* Ca1 O1 Zr1 [No. 156]: r²SCAN (remark: the magnetic order is undecided) total magnetic moment per atom 0.0 μB/atom